Calculated properties

We ran r2SCAN (on a learned potential's structure, mesh ang: 32) on a Σ11(332) GB in Mo with interstitial S at site 2 and found that its segregation energy normalised per defect is -2.47 eV.